Calculations on a V_O–2H complex near the a-SiO2/β-Ga2O3(-201) interface (1.0 Å inside β-phase Ga2O3 from interface #1) with DFT (r2SCAN) (remark: one site in one model; a metastable level in HSE06; the passivant doesn't stay bonded at the defect; the defect moves or rebonds away from this site; its depth differs with its charge; the same calculation in HSE06 missed its lab check) yield a defect transition energy (+3/+2) measured upward from the top of the β-Ga2O3 valence band of 0.66 eV. Calculations on interstitial O near the interface of amorphous Al2O3 on β-Ga2O3(-201) (0.7 Å into the β-Ga2O3 from interface 1, bonded to 3 Ga at charge +1, bonded to 3 Ga at charge -2) with DFT (r2SCAN) (remark: one site in one model; the defect moves or rebonds away from this site; the same calculation in HSE06 missed its lab check) yield a defect transition energy (+1/0) measured upward from the top of the β-Ga2O3 valence band of 0.53 eV.